First-principles data

Within HSE06 on r2SCAN geometries, substitutional Au on the Ga site at the Ga core of a Lomer dislocation in gallium arsenide (F-43m, no. 216) (Burgers vector 1/2⟨110⟩, line along ⟨110⟩, glide plane (001), core structure: 5/7 ring, one defect per 16.0 Å of line) (remark: not checked against measurements; includes the potential of a charged line, which depends on the cell; the crystal between the cell's cores is strongly sheared) is found to have an ε(+2/+1) − E_VBM,bulk at the core of 0.37 eV and an ε(+1/-1) − E_VBM,bulk at the core of 0.59 eV.

Nb on Si's site at the C core of the Lomer edge dislocation in SiC (F-43m) (Burgers vector 1/2⟨110⟩, line along ⟨110⟩, glide plane (001), core structure: 5/7 ring, one defect per 12.3 Å of line) was studied in DFT-r2SCAN (remark: not checked against measurements; the crystal between the cell's cores is strongly sheared), where its ε(+1/0) − E_VBM,bulk at the core equals 1.14 eV.